* reaction Si2* → 2 Si* on Ni/Si-terminated NiSi(111): rev-vdW-DF2 (remark: not checked against measurements; an adsorbate's atoms are at most weakly bonded to each other) ΔE of reaction with adsorbates at infinite separation -0.51 eV
* the reaction PO* → O* + P* on Ir(211): optB88-vdW//rev-vdW-DF2 (remark: not checked against measurements) ΔE of reaction with adsorbates at infinite separation -0.41 eV